Computed values

[MACE-MPA-0 (machine-learned potential)] ScGaO3 (R-3): energy per atom referenced to the R3c atomic arrangement = 18.90 meV/atom